Simulation summary

[DFT-HSE06] CsHg2Cl5 (C2/m): theoretical E_g = 3.57 eV
[DD-r2SCANH with spin-orbit coupling] AgBaFTe (P4/nmm, no. 129): theoretical E_g = 2.85 eV
[DFT-HSE06] BiI3Li4Se2 (P3m1, no. 156): theoretical E_g = 1.72 eV
[r2SCAN+rVV10] CrSe (chromium(II) selenide) (P4_2/mmc, no. 131): theoretical E_g = 0.77 eV